With SevenNet-l3i5 (machine-learned potential), we obtain for Cd5ZnS3Se3 [P3m1] a shear modulus (Hill average) of 15.09 GPa, a Young's modulus (Hill average) of 41.13 GPa, an elastic constant C11 of 68.32 GPa, an elastic constant C12 of 41.13 GPa, an elastic constant C13 of 35.85 GPa and an elastic constant C33 of 87.14 GPa. With EAM (force field), we obtain for Cu$_{5}$Pt$_{3}$ [P4mm] a shear modulus (Hill average) of 49.42 GPa, a Young's modulus (Hill average) of 134.2 GPa, an elastic constant C11 of 196.4 GPa, an elastic constant C12 of 132.4 GPa, an elastic constant C13 of 142.0 GPa and an elastic constant C33 of 187.5 GPa. With vdW-DF-C09, we obtain for BaCaTe2 [P4/mmm] a shear modulus (Hill average) of 23.16 GPa, a Young's modulus (Hill average) of 58.34 GPa, an elastic constant C11 of 69.66 GPa, an elastic constant C12 of 42.76 GPa and an elastic constant C13 of 10.23 GPa. Calculations on Mn5PtNi2 [I4/mmm] with PET-OMat-S (machine-learned potential) yield a shear modulus (Hill average) of 82.69 GPa, a Young's modulus (Hill average) of 212.8 GPa, an elastic constant C11 of 215.9 GPa, an elastic constant C12 of 97.93 GPa, an elastic constant C13 of 155.3 GPa and an elastic constant C33 of 331.4 GPa. Calculations on Ba$_{3}$GeSe$_{4}$ [P4/mmm] with MACE-MPA-0 (machine-learned potential) yield a shear modulus (Hill average) of 22.88 GPa, a Young's modulus (Hill average) of 58.45 GPa, an elastic constant C11 of 75.59 GPa, an elastic constant C12 of 39.25 GPa, an elastic constant C13 of 16.55 GPa and an elastic constant C33 of 97.83 GPa. With r2SCAN+D3(BJ), we obtain for LaHAt2 [R3m] (on the lattice of LaFAt2) a shear modulus (Hill average) of 11.14 GPa, a Young's modulus (Hill average) of 27.14 GPa, an elastic constant C11 of 58.91 GPa, an elastic constant C12 of 13.86 GPa and an elastic constant C13 of 2.69 GPa. Calculations on GaAl$_{2}$Zn$_{3}$Au$_{3}$Ta$_{3}$ [P$\bar{1}$] with PET-OMat-S (machine-learned potential) yield a shear modulus (Hill average) of 59.99 GPa, a Young's modulus (Hill average) of 157.8 GPa, a Poisson's ratio (Hill average) of 0.315, a longitudinal speed of sound in a polycrystal of 4.242 km/s, a transverse speed of sound in a polycrystal of 2.204 km/s and an elastic Debye temperature of 289.7 K. Calculations on NbCrMo2C2N2 [P-3m1] with MACE-MPA-0 (machine-learned potential) yield a shear modulus (Hill average) of 154.9 GPa, a Young's modulus (Hill average) of 409.2 GPa, an elastic constant C11 of 568.8 GPa, an elastic constant C12 of 245.8 GPa, an elastic constant C13 of 269.1 GPa and an elastic constant C33 of 756.5 GPa. Calculations on ReV$_{8}$ [I4/mmm] with MACE-MPA-0 (machine-learned potential) yield a shear modulus (Hill average) of 52.41 GPa, a Young's modulus (Hill average) of 145.3 GPa, an elastic constant C11 of 328.6 GPa, an elastic constant C12 of 155.0 GPa, an elastic constant C13 of 150.3 GPa and an elastic constant C33 of 342.1 GPa. With PET-OMAD-S (machine-learned potential), we obtain for AlInTe$_{2}$ [Cm] (remark: doubtful: the cell is unstable against strain in DFT) a shear modulus (Hill average) of 13.33 GPa, a Young's modulus (Hill average) of 33.33 GPa, a Poisson's ratio (Hill average) of 0.250, a longitudinal speed of sound in a polycrystal of 2.676 km/s, a transverse speed of sound in a polycrystal of 1.545 km/s and an elastic Debye temperature of 165.2 K. Calculations on CdZnNa$_{2}$As$_{2}$ [P$\bar{4}$m2] with PET-OMat-S (machine-learned potential) yield a shear modulus (Hill average) of 14.55 GPa, a Young's modulus (Hill average) of 37.82 GPa, an elastic constant C11 of 62.88 GPa, an elastic constant C12 of 16.06 GPa, an elastic constant C13 of 17.83 GPa and an elastic constant C33 of 55.09 GPa. With PET-OMAD-S (machine-learned potential), we obtain for Rh2Mg2Sn [P-3m1] a shear modulus (Hill average) of 40.16 GPa, a Young's modulus (Hill average) of 106.2 GPa, an elastic constant C11 of 176.1 GPa, an elastic constant C12 of 94.77 GPa, an elastic constant C13 of 57.08 GPa and an elastic constant C33 of 142.3 GPa. Calculations on La2Pd4GaAl3 [P-4m2] with PET-OMat-S (machine-learned potential) yield a shear modulus (Hill average) of 14.34 GPa, a Young's modulus (Hill average) of 40.90 GPa, an elastic constant C11 of 129.9 GPa, an elastic constant C12 of 59.73 GPa, an elastic constant C13 of 83.04 GPa and an elastic constant C33 of 118.3 GPa. With rev-vdW-DF2, we obtain for wurtzite mercury sulfide a shear modulus (Hill average) of 12.85 GPa, a Young's modulus (Hill average) of 35.73 GPa, an energy relative to the P3221 structure of 31.47 meV/atom, a Poisson's ratio (Hill average) of 0.390, a longitudinal speed of sound in a polycrystal of 3.121 km/s and a transverse speed of sound in a polycrystal of 1.326 km/s. As measured, HgS (cinnabar, P3121) has a longitudinal speed of sound of 2.4 km/s and a transverse speed of sound of 1.27 km/s. With PET-OMat-S (machine-learned potential), we obtain for MgPb3Sn2S6 [P3m1] a shear modulus (Hill average) of 25.93 GPa, a Young's modulus (Hill average) of 67.10 GPa, an elastic constant C11 of 79.80 GPa, an elastic constant C12 of 33.85 GPa, an elastic constant C13 of 44.32 GPa and an elastic constant C33 of 86.86 GPa. With PBEsol, we obtain for AlGa$_{4}$BAs$_{6}$ [P3m1] a shear modulus (Hill average) of 44.76 GPa, a Young's modulus (Hill average) of 112.1 GPa, an elastic constant C11 of 136.3 GPa, an elastic constant C12 of 46.12 GPa, an elastic constant C13 of 37.39 GPa and an elastic constant C33 of 164.1 GPa.